Computed values

| compound | symmetry | system | method | remark | result |
|---|---|---|---|---|---|
| trigonal Sn$_2$YN$_3$ | P$\bar{3}$m1 | - | PET-OMat-S (machine-learned potential) | - | elastic constant C$_{44}$ 34.27 GPa; Poisson's ratio from the Hill-averaged bulk and shear moduli 0.360; isotropic aggregate V$_P$ 5.204 km/s; S-wave velocity of the polycrystalline material 2.431 km/s; Debye characteristic temperature from elastic data 332.3 K |
| MgAl2Se4 | P-42m | - | PET-OMat-S+D3(BJ) (machine-learned potential) | - | elastic constant C$_{44}$ 20.76 GPa; Poisson's ratio from the Hill-averaged bulk and shear moduli 0.311; isotropic aggregate V$_P$ 4.276 km/s; S-wave velocity of the polycrystalline material 2.238 km/s; Debye characteristic temperature from elastic data 256.3 K |
| Au2BrI | P-421m | - | PET-MAD-S 1.6+D3(BJ) (machine-learned potential) | - | elastic constant C$_{44}$ 9.45 GPa; Poisson's ratio from the Hill-averaged bulk and shear moduli 0.323 |
| beta-TeO$_3$ | - | under 6 GPa pressure | PET-OMAD-S (machine-learned potential) | - | elastic constant C$_{44}$ 147.8 GPa; Poisson's ratio from the Hill-averaged bulk and shear moduli 0.207; isotropic aggregate V$_P$ 6.202 km/s; S-wave velocity of the polycrystalline material 3.769 km/s; Debye characteristic temperature from elastic data 549.0 K |
| Li2HfP2 | P-3m1 | - | PET-MAD-S 1.6 (machine-learned potential) | - | elastic constant C$_{44}$ 58.73 GPa; Poisson's ratio from the Hill-averaged bulk and shear moduli 0.179; isotropic aggregate V$_P$ 5.351 km/s; S-wave velocity of the polycrystalline material 3.345 km/s; Debye characteristic temperature from elastic data 428.9 K |
| trigonal Sn$_3$Ti$_2$C$_5$ | P3m1 | - | PET-MAD-S 1.6 (machine-learned potential) | - | elastic constant C$_{44}$ 81.59 GPa; Poisson's ratio from the Hill-averaged bulk and shear moduli 0.282; isotropic aggregate V$_P$ 6.394 km/s; S-wave velocity of the polycrystalline material 3.524 km/s; Debye characteristic temperature from elastic data 477.8 K |
| tetragonal Al$_2$PtMo | P4/mmm | - | LDA | doubtful: differences from other cells or methods may come from unequal k-meshes, smearings or other settings | elastic constant C$_{44}$ 118.0 GPa |
| hexagonal ZnV$_4$C$_2$S | P$\bar{6}$m2 | - | SevenNet-0 (machine-learned potential) | - | elastic constant C$_{44}$ 51.33 GPa; Poisson's ratio from the Hill-averaged bulk and shear moduli 0.362; isotropic aggregate V$_P$ 5.928 km/s; S-wave velocity of the polycrystalline material 2.757 km/s; Debye characteristic temperature from elastic data 408.2 K |
| tetragonal LiGeP$_2$ | I$\bar{4}$2d | - | MACE-MPA-0 (machine-learned potential) | doubtful: the cell is unstable against strain in DFT | elastic constant C$_{44}$ 23.43 GPa; Poisson's ratio from the Hill-averaged bulk and shear moduli 0.358; isotropic aggregate V$_P$ 4.995 km/s; S-wave velocity of the polycrystalline material 2.352 km/s; Debye characteristic temperature from elastic data 284.1 K |
| rhombohedral Zn$_2$Hg$_2$CdTe$_5$ | R3m | - | PET-MAD-S 1.6 (machine-learned potential) | - | elastic constant C$_{44}$ 15.15 GPa; Poisson's ratio from the Hill-averaged bulk and shear moduli 0.323; isotropic aggregate V$_P$ 3.126 km/s; S-wave velocity of the polycrystalline material 1.599 km/s; Debye characteristic temperature from elastic data 167.0 K |
| trigonal Cu$_2$MgBaSi$_2$ | P$\bar{3}$m1 | - | MACE-MPA-0 (machine-learned potential) | - | elastic constant C$_{44}$ 32.85 GPa; Poisson's ratio from the Hill-averaged bulk and shear moduli 0.247; isotropic aggregate V$_P$ 4.874 km/s; S-wave velocity of the polycrystalline material 2.825 km/s; Debye characteristic temperature from elastic data 343.2 K |
| KInO2 | P63/mmc | - | SevenNet-0 (machine-learned potential) | - | elastic constant C$_{44}$ 27.02 GPa; Poisson's ratio from the Hill-averaged bulk and shear moduli 0.297; isotropic aggregate V$_P$ 5.175 km/s; S-wave velocity of the polycrystalline material 2.778 km/s; Debye characteristic temperature from elastic data 373.5 K |
| hexagonal InAuTi$_4$C$_2$ | P$\bar{6}$m2 | - | PBEsol | - | elastic constant C$_{44}$ 65.08 GPa; Poisson's ratio from the Hill-averaged bulk and shear moduli 0.283; isotropic aggregate V$_P$ 5.783 km/s; S-wave velocity of the polycrystalline material 3.182 km/s; Debye characteristic temperature from elastic data 437.3 K |
| SrCa2NAs | P4/mmm | - | PET-OMAD-S+D3(BJ) (machine-learned potential) | - | elastic constant C$_{44}$ 43.63 GPa; Poisson's ratio from the Hill-averaged bulk and shear moduli 0.171; isotropic aggregate V$_P$ 5.930 km/s; S-wave velocity of the polycrystalline material 3.737 km/s; Debye characteristic temperature from elastic data 440.4 K |
| tetragonal CrHf$_4$ | I4/m | - | PET-OMat-S (machine-learned potential) | - | elastic constant C$_{44}$ 26.29 GPa; Poisson's ratio from the Hill-averaged bulk and shear moduli 0.384; isotropic aggregate V$_P$ 3.243 km/s; S-wave velocity of the polycrystalline material 1.409 km/s; Debye characteristic temperature from elastic data 174.1 K |
| rhombohedral Sc$_2$SeS | R$\bar{3}$m | - | MACE-MPA-0 (machine-learned potential) | - | elastic constant C$_{44}$ 58.51 GPa; Poisson's ratio from the Hill-averaged bulk and shear moduli 0.254; isotropic aggregate V$_P$ 5.798 km/s; S-wave velocity of the polycrystalline material 3.331 km/s; Debye characteristic temperature from elastic data 412.4 K |
| rhombohedral AgCs$_2$I | R3m | - | MACE-MPA-0 (machine-learned potential) | - | elastic constant C$_{44}$ 4.53 GPa; Poisson's ratio from the Hill-averaged bulk and shear moduli 0.291; isotropic aggregate V$_P$ 1.804 km/s; S-wave velocity of the polycrystalline material 0.979 km/s; Debye characteristic temperature from elastic data 83.51 K |
| rhombohedral GaHg$_2$Ag | R3m | - | PET-MAD-S 1.6 (machine-learned potential) | - | elastic constant C$_{44}$ 10.27 GPa; Poisson's ratio from the Hill-averaged bulk and shear moduli 0.450; isotropic aggregate V$_P$ 2.238 km/s; S-wave velocity of the polycrystalline material 0.677 km/s; Debye characteristic temperature from elastic data 83.37 K |
| rhombohedral Al$_3$NiTi$_2$ | R$\bar{3}$m | - | PET-OMat-S (machine-learned potential) | - | elastic constant C$_{44}$ 88.31 GPa; Poisson's ratio from the Hill-averaged bulk and shear moduli 0.218; isotropic aggregate V$_P$ 7.484 km/s; S-wave velocity of the polycrystalline material 4.493 km/s; Debye characteristic temperature from elastic data 600.4 K |
| NaIn3Sb2Te2 | P-4m2 | - | PBEsol | - | elastic constant C$_{44}$ 3.43 GPa; Poisson's ratio from the Hill-averaged bulk and shear moduli 0.387; isotropic aggregate V$_P$ 2.856 km/s; S-wave velocity of the polycrystalline material 1.225 km/s; Debye characteristic temperature from elastic data 124.4 K |
| tetragonal Cu$_4$PtCoMg$_2$ | I4/mmm | - | SevenNet-l3i5 (machine-learned potential) | not the ground state | elastic constant C$_{44}$ 78.90 GPa; Poisson's ratio from the Hill-averaged bulk and shear moduli 0.343; isotropic aggregate V$_P$ 4.851 km/s; S-wave velocity of the polycrystalline material 2.374 km/s; Debye characteristic temperature from elastic data 333.0 K |
| rhombohedral HfMgO$_3$ | R$\bar{3}$ | - | PBEsol | - | elastic constant C$_{44}$ 71.14 GPa; highest Γ-point phonon frequency of the simulation cell 659.9 1/cm; Poisson's ratio from the Hill-averaged bulk and shear moduli 0.286; isotropic aggregate V$_P$ 5.952 km/s; S-wave velocity of the polycrystalline material 3.257 km/s; Debye characteristic temperature from elastic data 480.1 K |
| trigonal AlIn$_2$NAs$_2$ | P3m1 | - | PET-MAD-S 1.6 (machine-learned potential) | - | elastic constant C$_{44}$ 29.04 GPa; Poisson's ratio from the Hill-averaged bulk and shear moduli 0.303; calculated Vickers hardness (empirical relation) 5.211 GPa; isotropic aggregate V$_P$ 4.800 km/s; S-wave velocity of the polycrystalline material 2.552 km/s; Debye characteristic temperature from elastic data 303.2 K |
| hexagonal AuYSi | P$\bar{6}$2m | - | PET-OMat-S (machine-learned potential) | - | elastic constant C$_{44}$ 54.51 GPa; Poisson's ratio from the Hill-averaged bulk and shear moduli 0.311; isotropic aggregate V$_P$ 4.178 km/s; S-wave velocity of the polycrystalline material 2.187 km/s; Debye characteristic temperature from elastic data 269.1 K |